First-principles data

Task: estimate the r²SCAN+rVV10 result for monoclinic NaTl3Np2Te6 (C2/m).
Answer: ⟨q_Bader⟩(Na) 0.85 e, ⟨q_Bader⟩(Tl) 0.48 e, ⟨q_Bader⟩(Np) 1.68 e and ⟨q_Bader⟩(Te) -0.94 e

Q: What does r2SCAN give for orthorhombic LaMgNi2 (Pnma)?
A: The ⟨q_Bader⟩(La) is 1.36 e, the ⟨q_Bader⟩(Mg) is 1.39 e and the ⟨q_Bader⟩(Ni) is -1.38 e.

Q: What does r2SCAN give for orthorhombic FeRh6Al5 (Cmmm)?
A: The ⟨q_Bader⟩(Fe) is 0.72 e, the ⟨q_Bader⟩(Rh) is -1.84 e and the ⟨q_Bader⟩(Al) is 2.07 e.

Task: estimate the r2SCAN result for monoclinic Ba8RhPt2In (P2/m).
Answer: ⟨q_Bader⟩(Ba) 0.95 e, ⟨q_Bader⟩(Rh) -1.95 e, ⟨q_Bader⟩(Pt) -1.86 e and ⟨q_Bader⟩(In) -1.96 e

Task: estimate the r2SCAN result for orthorhombic Sc3CoAg2 (Cmmm).
Answer: ⟨q_Bader⟩(Sc) 1.50 e, ⟨q_Bader⟩(Co) -1.58 e and ⟨q_Bader⟩(Ag) -1.46 e

Q: What does r²SCAN+rVV10 give for BaTeSe4 (C2/c)?
A: The ⟨q_Bader⟩(Ba) is 1.49 e, the ⟨q_Bader⟩(Te) is 0.43 e and the ⟨q_Bader⟩(Se) is -0.48 e.

Q: What does r²SCAN+rVV10 give for orthorhombic CsAgS4 (P2_12_12_1)?
A: The ⟨q_Bader⟩(Cs) is 0.83 e, the ⟨q_Bader⟩(Ag) is 0.38 e and the ⟨q_Bader⟩(S) is -0.30 e.

Q: What does r²SCAN+rVV10 give for orthorhombic Fe4TeSe3 (Amm2)?
A: The ⟨q_Bader⟩(Fe) is 0.70 e, the ⟨q_Bader⟩(Te) is -0.48 e and the ⟨q_Bader⟩(Se) is -0.78 e.

Task: estimate the r²SCAN+rVV10 result for tetragonal Ba2IrN (P4/mmm).
Answer: ⟨q_Bader⟩(Ba) 1.02 e, ⟨q_Bader⟩(Ir) -0.69 e and ⟨q_Bader⟩(N) -1.30 e

Task: estimate the r²SCAN+U result for triclinic SrFe(SeO4)2 (P-1).
Answer: ⟨q_Bader⟩(Sr) 1.72 e, ⟨q_Bader⟩(Fe) 1.58 e, ⟨q_Bader⟩(Se) 2.93 e and ⟨q_Bader⟩(O) -1.14 e

Q: What does r2SCAN give for monoclinic Y4Pd3Pt (Pm)?
A: The ⟨q_Bader⟩(Y) is 1.67 e, the ⟨q_Bader⟩(Pd) is -1.57 e and the ⟨q_Bader⟩(Pt) is -1.96 e.

Q: What does r2SCAN give for orthorhombic MgPt4 (Imma)?
A: The ⟨q_Bader⟩(Mg) is 1.67 e and the ⟨q_Bader⟩(Pt) is -0.42 e.

Q: What does r²SCAN+rVV10 give for KCuS (Pnma)?
A: The ⟨q_Bader⟩(K) is 0.82 e, the ⟨q_Bader⟩(Cu) is 0.25 e and the ⟨q_Bader⟩(S) is -1.07 e.

Task: estimate the r2SCAN result for monoclinic K3Pr(PO4)2 (P2_1/m).
Answer: ⟨q_Bader⟩(K) 0.87 e, ⟨q_Bader⟩(Pr) 2.34 e, ⟨q_Bader⟩(P) 3.85 e and ⟨q_Bader⟩(O) -1.58 e

Task: estimate the r²SCAN+rVV10 result for monoclinic C13H14ClNO2S2 (P2_1).
Answer: ⟨q_Bader⟩(C) 0.16 e, ⟨q_Bader⟩(H) 0.11 e, ⟨q_Bader⟩(O) -1.19 e, ⟨q_Bader⟩(N) -1.26 e, ⟨q_Bader⟩(S) 0.17 e and ⟨q_Bader⟩(Cl) -0.28 e

Task: estimate the r2SCAN result for orthorhombic Hf3Nb2B6 (Cmmm).
Answer: ⟨q_Bader⟩(Hf) 1.58 e, ⟨q_Bader⟩(Nb) 0.87 e and ⟨q_Bader⟩(B) -1.08 e

Task: estimate the r2SCAN result for Ir2Pd3 (R-3m).
Answer: ⟨q_Bader⟩(Ir) 0.02 e and ⟨q_Bader⟩(Pd) -0.01 e

Task: estimate the r2SCAN result for tetragonal V5NiPd4 (P4/mmm).
Answer: ⟨q_Bader⟩(V) 0.93 e, ⟨q_Bader⟩(Ni) -0.92 e and ⟨q_Bader⟩(Pd) -0.93 e

Q: What does r2SCAN give for OsSb2 (Pnnm)?
A: The ⟨q_Bader⟩(Os) is -0.57 e and the ⟨q_Bader⟩(Sb) is 0.29 e.

Q: What does r2SCAN give for tetragonal La5Si2Sb (I4/mcm)?
A: The ⟨q_Bader⟩(La) is 1.05 e, the ⟨q_Bader⟩(Si) is -1.68 e and the ⟨q_Bader⟩(Sb) is -1.89 e.

Task: estimate the r2SCAN result for tetragonal LaMg2Rh2 (P4/mbm).
Answer: ⟨q_Bader⟩(La) 1.05 e, ⟨q_Bader⟩(Mg) 1.52 e and ⟨q_Bader⟩(Rh) -2.04 e

Q: What does r2SCAN give for trigonal CsAsTeO6 (P312)?
A: The ⟨q_Bader⟩(Cs) is 0.92 e, the ⟨q_Bader⟩(As) is 2.84 e, the ⟨q_Bader⟩(Te) is 3.39 e and the ⟨q_Bader⟩(O) is -1.19 e.

Q: What does r2SCAN give for tetragonal Y2Mn3RuGe4 (P-4m2)?
A: The ⟨q_Bader⟩(Y) is 1.71 e, the ⟨q_Bader⟩(Mn) is 0.44 e, the ⟨q_Bader⟩(Ru) is -0.78 e and the ⟨q_Bader⟩(Ge) is -0.99 e.

Q: What does r2SCAN give for orthorhombic NaEuTiNbO6F (Imma)?
A: The ⟨q_Bader⟩(Na) is 0.90 e, the ⟨q_Bader⟩(Eu) is 2.13 e, the ⟨q_Bader⟩(Ti) is 2.39 e, the ⟨q_Bader⟩(Nb) is 2.91 e, the ⟨q_Bader⟩(O) is -1.25 e and the ⟨q_Bader⟩(F) is -0.81 e.